Computed values

rev-vdW-DF2 predicts that Pt_Rh in Rh(100) (site depth 1.8 Å) (remark: this method missed its lab check on pure metals) has an E_f(Pt_Rh) with respect to solid Pt and Rh of 0.01 eV and an E_segr from a like site at 3.7 Å depth to this site (negative if exothermic) of 0.07 eV. rev-vdW-DF2 predicts that substitutional Ag at the Si site 3.0 Å below the Co/Si-terminated CoSi(100) surface (remark: this method missed its lab check on pure metals; the clean slab may be magnetic) has an E_f(Ag_Si) with respect to solid Ag and Si of 3.01 eV. r²SCAN+rVV10 on rescaled rev-vdW-DF2 geometries predicts that As in place of one Ti atom 2.2 Å below the TiN(100) surface (remark: the same calculation in rev-vdW-DF2 missed its lab check on pure metals) has a substitution energy of As for Ti (As referenced to gas-phase AsH3 minus 3/2 H2, Ti to solid Ti) of 6.72 eV and an E_segr from a like site at 4.2 Å depth to this site (negative if exothermic) of 0.05 eV. BEEF-vdW on rescaled rev-vdW-DF2 geometries gives substitutional Mg at the Ta site 4.2 Å below the Si-terminated TaSi2(10-12) surface (remark: the same calculation in rev-vdW-DF2 missed its lab check on pure metals) an E_f(Mg_Ta) with respect to solid Mg and Ta of 2.91 eV. RPBE on rescaled rev-vdW-DF2 geometries predicts that Al in place of one Mo atom 1.1 Å below the Si-terminated tetragonal MoSi2(112) surface (remark: the same calculation in rev-vdW-DF2 missed its lab check on pure metals) has an E_f(Al_Mo) with respect to solid Al and Mo of 2.55 eV and an E_segr from a like site at 5.0 Å depth to this site (negative if exothermic) of -0.23 eV. rev-vdW-DF2 gives substitutional Al at a lattice site 2.2 Å below the stepped Ir(211) surface (remark: this method missed its lab check on pure metals) an E_f(Al_Ir) with respect to solid Al and Ir of -1.82 eV and an E_segr from a like site at 4.6 Å depth to this site (negative if exothermic) of -0.55 eV. r²SCAN+rVV10 on rescaled rev-vdW-DF2 geometries predicts that substitutional B at the Rh site 2.3 Å below the Al/Rh-terminated RhAl(110) surface (B shifts off the site during geometry optimization) (remark: the same calculation in rev-vdW-DF2 missed its lab check on pure metals) has a substitution energy of B for Rh (B referenced to gas-phase BH3 minus 3/2 H2, Rh to solid Rh) of 2.61 eV and an E_segr from a like site at 4.3 Å depth to this site (negative if exothermic) of -1.22 eV. r²SCAN+rVV10 on rescaled rev-vdW-DF2 geometries predicts that one Ti dopant at a first-layer Ru lattice site of the Ru(0001) slab (remark: the same calculation in rev-vdW-DF2 missed its lab check on pure metals) has an E_f(Ti_Ru) with respect to solid Ti and Ru of -1.55 eV and an E_segr from a like site at 4.2 Å depth to this site (negative if exothermic) of -0.51 eV. rev-vdW-DF2 gives one carbon atom replacing a host atom 4.0 Å beneath the (0001) face of ferromagnetic cobalt (C shifts off the site during geometry optimization) (remark: this method missed its lab check on pure metals) an E_f(C_Co) referenced to CH4(g) − 2 H2(g) and to FM bulk Co of 3.47 eV. BEEF-vdW on rescaled rev-vdW-DF2 geometries predicts that one Ta dopant at a first-layer W lattice site of the W(100) slab (remark: the same calculation in rev-vdW-DF2 missed its lab check on pure metals; a whole plane shifted sideways, so it may depend on the slab's size) has an E_f(Ta_W) with respect to solid Ta and W of -0.65 eV and an E_segr from a like site at 4.6 Å depth to this site (negative if exothermic) of -0.39 eV. r²SCAN+rVV10 on rescaled rev-vdW-DF2 geometries gives the Al-terminated RuAl(100) slab with S substituted at one Al site 5.8 Å below the surface (remark: the same calculation in rev-vdW-DF2 missed its lab check on pure metals) a S_Al defect formation energy with chemical potentials from gas-phase H2S minus H2 for S and the elemental solid for Al of 1.52 eV. rev-vdW-DF2 predicts that substitutional P at the Nb site 0.7 Å below the Si-terminated NbSi2(10-12) surface (P shifts off the site during geometry optimization) (remark: this method missed its lab check on pure metals) has a substitution energy of P for Nb (P referenced to gas-phase PH3 minus 3/2 H2, Nb to solid Nb) of 1.47 eV. RPBE on rescaled rev-vdW-DF2 geometries gives substitutional Mg at the Ti site 4.0 Å below the Al-terminated Al3Ti(110) surface (remark: the same calculation in rev-vdW-DF2 missed its lab check on pure metals) an E_f(Mg_Ti) with respect to solid Mg and Ti of 1.48 eV. RPBE on rescaled rev-vdW-DF2 geometries gives one phosphorus atom replacing a host atom 5.2 Å beneath the (100) face of ferromagnetic nickel (remark: the same calculation in rev-vdW-DF2 missed its lab check on pure metals) a substitutional formation energy E_f (μ_P from gaseous PH3 minus 3/2 H2, μ_Ni from ferromagnetic solid Ni) of -0.71 eV. RPBE on rescaled rev-vdW-DF2 geometries predicts that I in place of one Al atom 4.7 Å below the Al(111) surface (remark: the same calculation in rev-vdW-DF2 missed its lab check on pure metals) has an I_Al defect formation energy with chemical potentials fixed by gas-phase HI minus ½ H2 for I and the elemental solid for Al of 2.91 eV. rev-vdW-DF2 predicts that the Si-terminated C54 TiSi2(111) slab with I substituted at one Si site 0.6 Å below the surface (indexed with a < b < c, I off-site after relaxation) (remark: this method missed its lab check on pure metals; the clean surface is partly reconstructed) has an I_Si defect formation energy with chemical potentials fixed by gas-phase HI minus ½ H2 for I and the elemental solid for Si of -0.93 eV and an E_segr from a like site at 4.4 Å depth to this site (negative if exothermic) of -3.33 eV. r²SCAN+rVV10 on rescaled rev-vdW-DF2 geometries gives substitutional Cu at the Ni site 0.7 Å below the Si-terminated NiSi2(111) surface (remark: the same calculation in rev-vdW-DF2 missed its lab check on pure metals) a ΔE for host + Cu(s) → host with Cu replacing one Ni + Ni(s, ferromagnetic) of 1.63 eV and an E_segr from a like site at 3.8 Å depth to this site (negative if exothermic) of -0.43 eV. RPBE on rescaled rev-vdW-DF2 geometries predicts that a single Sb-for-Al substitution in the surface plane of CoAl(110) with mixed Al/Co termination (remark: the same calculation in rev-vdW-DF2 missed its lab check on pure metals) has a substitution energy of Sb for Al (Sb referenced to gas-phase SbH3 minus 3/2 H2, Al to solid Al) of -1.29 eV and an E_segr from a like site at 4.1 Å depth to this site (negative if exothermic) of -2.39 eV. BEEF-vdW on rescaled rev-vdW-DF2 geometries predicts that the Si-terminated PtSi(011) slab with Mo substituted at one Si site 1.9 Å below the surface (indices refer to a cell with b < a < c) (remark: the same calculation in rev-vdW-DF2 missed its lab check on pure metals) has an E_f(Mo_Si) with respect to solid Mo and Si of 2.42 eV and an E_segr from a like site at 5.1 Å depth to this site (negative if exothermic) of -0.64 eV. rev-vdW-DF2 predicts that the Si-terminated CoSi2(111) slab with Sc substituted at one Si site 1.5 Å below the surface (remark: this method missed its lab check on pure metals; the thin clean slab is slightly more stable with its upper planes slid) has an E_f(Sc_Si) with respect to solid Sc and Si of 0.20 eV and an E_segr from a like site at 6.1 Å depth to this site (negative if exothermic) of -0.08 eV. RPBE on rescaled rev-vdW-DF2 geometries predicts that a single W-for-Al substitution 4.2 Å under the mixed Al–Ni termination of NiAl(110) (remark: the same calculation in rev-vdW-DF2 missed its lab check on pure metals) has an E_f(W_Al) with respect to solid W and Al of 2.31 eV. RPBE on rescaled rev-vdW-DF2 geometries predicts that substitutional Mg at the W site 3.1 Å below the Si-terminated (112) surface of tetragonal WSi2 (remark: the same calculation in rev-vdW-DF2 missed its lab check on pure metals) has an E_f(Mg_W) with respect to solid Mg and W of 2.03 eV and an E_segr from a like site at 5.1 Å depth to this site (negative if exothermic) of -0.22 eV. BEEF-vdW on rescaled rev-vdW-DF2 geometries gives Sb in place of one Ru atom 2.2 Å below the Ru/Si-terminated CsCl-type RuSi(110) surface (remark: the same calculation in rev-vdW-DF2 missed its lab check on pure metals; metastable, as a structure with a displaced host atom lies over 1 eV lower) a substitution energy of Sb for Ru (Sb referenced to gas-phase SbH3 minus 3/2 H2, Ru to solid Ru) of 3.13 eV and an E_segr from a like site at 4.2 Å depth to this site (negative if exothermic) of -1.06 eV. BEEF-vdW on rescaled rev-vdW-DF2 geometries predicts that W in place of one Mo atom in the top plane of the stepped Mo(321) surface (remark: the same calculation in rev-vdW-DF2 missed its lab check on pure metals) has an E_f(W_Mo) with respect to solid W and Mo of 0.37 eV and an E_segr from a like site at 4.0 Å depth to this site (negative if exothermic) of 0.35 eV. BEEF-vdW on rescaled rev-vdW-DF2 geometries gives Sb in place of one Si atom 2.6 Å below the Si-terminated MnP-type RhSi(011) surface (axes b < a < c) (remark: the same calculation in rev-vdW-DF2 missed its lab check on pure metals) a substitution energy of Sb for Si (Sb referenced to gas-phase SbH3 minus 3/2 H2, Si to solid Si) of -0.04 eV and an E_segr from a like site at 4.2 Å depth to this site (negative if exothermic) of -0.10 eV. PBEsol on r²SCAN geometries gives substitutional Re on the Ru site in amorphous Ru50Ta50 (mean value over the sites sampled) (remark: not checked against measurements; a learned potential made the glass; only 2 sites gave a value) a formation energy of the substitutional atom, bulk Re and Ru references of 0.38 eV. BEEF-vdW on rescaled rev-vdW-DF2 geometries predicts that substitutional Ga at the Sc site 0.2 Å below the Al/Sc-terminated Al3Sc(111) surface (remark: the same calculation in rev-vdW-DF2 missed its lab check on pure metals) has a substitution energy of Ga for Sc (Ga referenced to gas-phase GaH3 minus 3/2 H2, Sc to solid Sc) of 0.26 eV and an E_segr from a like site at 4.9 Å depth to this site (negative if exothermic) of -1.14 eV. rev-vdW-DF2 gives a single Cu-for-Ni substitution 3.3 Å under the mixed Ni–Si termination of NiSi(010) (indices refer to a cell with b < a < c) (remark: this method missed its lab check on pure metals) a ΔE for host + Cu(s) → host with Cu replacing one Ni + Ni(s, ferromagnetic) of 1.26 eV and an E_segr from a like site at 5.0 Å depth to this site (negative if exothermic) of -0.02 eV. rev-vdW-DF2 predicts that Ru_Cu in Cu(100) (site depth 3.6 Å) (remark: this method missed its lab check on pure metals) has an E_f(Ru_Cu) with respect to solid Ru and Cu of 1.01 eV and an E_segr from a like site at 5.4 Å depth to this site (negative if exothermic) of 0.04 eV. BEEF-vdW on rescaled rev-vdW-DF2 geometries gives the Al-terminated Al3Ta(110) slab with Ta substituted at one Al site 1.1 Å below the surface (remark: the same calculation in rev-vdW-DF2 missed its lab check on pure metals) an E_f(Ta_Al) with respect to solid Ta and Al of 0.88 eV and an E_segr from a like site at 4.0 Å depth to this site (negative if exothermic) of -0.05 eV. RPBE on rescaled rev-vdW-DF2 geometries predicts that the Al-terminated γ-TiAl(110) surface with one topmost-layer Al atom replaced by Mo (Miller indices in the 4-atom cell setting) (remark: the same calculation in rev-vdW-DF2 missed its lab check on pure metals) has an E_f(Mo_Al) with respect to solid Mo and Al of 1.35 eV and an E_segr from a like site at 5.5 Å depth to this site (negative if exothermic) of 0.68 eV. r²SCAN+rVV10 on rescaled rev-vdW-DF2 geometries predicts that Al_Nb in Nb(110) (site depth 4.6 Å) (remark: the same calculation in rev-vdW-DF2 missed its lab check on pure metals) has an E_f(Al_Nb) with respect to solid Al and Nb of -0.82 eV.